With r2SCAN, we obtain for a Zn atom (bonded to 3 O; 3.67 Å from the defect) at an O vacancy (charge +2; the missing O was bonded to 3 In; nearest metals In at 2.2 Å, In at 2.3 Å, In at 2.6 Å, Ga at 3.3 Å and Zn at 3.7 Å) in amorphous InGaZnO4 of low density (4.75 g/cm³) (remark: not checked against measurements; a learned potential made the glass; includes a lasting rearrangement of the glass; without the cell's charged background, about 0.2 eV higher per unit of positive charge; with the core hole its sign may differ) an initial-state Zn 1s binding-energy shift (relative to its element's mean in the defect-free film) of 0.76 eV and an initial-state Zn 1s binding-energy shift (relative to the same atom without the defect) of 0.17 eV.
Calculations on a C atom (bonded to 3 H and C; one of 2 alike) of intact adsorbed AlMe2(OiPr) on amorphous SiO2 with 4.1 OH groups/nm² (adsorbate coverage of 0.69 per nm²) with r²SCAN ΔSCF on r²SCAN+rVV10 geometries (remark: not checked against measurements; one small patch, and a learned potential made the glass; the surface is metastable, as it has a lower form; at best metastable, as a reacted form is lower) yield a core-level C 1s binding-energy shift (relative to C bonded to 3 H and C in gaseous AlMe2(OiPr)) of 0.27 eV, an initial-state part of the C 1s shift (relative to C bonded to 3 H and C in gaseous AlMe2(OiPr)) of 0.94 eV and a final-state (screening) part of the C 1s shift (relative to C bonded to 3 H and C in gaseous AlMe2(OiPr)) of -0.67 eV.